InGaZnO4 (amorphous, low density, 4.75 g/cm³), Zn atom (bonded to 4 O; 2.47 Å from the defect) at interstitial H (charge -1; as a hydroxyl; nearest metals Ga at 2.3 Å, Zn at 2.5 Å, Ga at 2.7 Å, Ga at 2.8 Å and Zn at 3.0 Å); r²SCAN (remark: such values missed their lab check; a learned potential made the glass; it may ionize in a larger cell; metals trap two of the electrons, and in HSE06 such forms are almost never as stable as charge +1; includes a lasting rearrangement of the glass); C_Q(⁶⁷Zn) 18.1 MHz; asymmetry η_Q of the quadrupole coupling tensor 0.27